DFT results

Within PBEsol, TaW2Mo3 (space group #123) is found to have a lowest zone-centre optic mode frequency (negative when imaginary) of 95.00 1/cm, an e-ph resistivity at 300 K (I ∥ ab) of 4.482 μΩ·cm, a c-axis resistivity due to electron-phonon scattering at 300 K of 5.013 μΩ·cm, an electron-phonon coupling parameter of 0.243 and an electron mean free path at 300 K of 19.09 nm.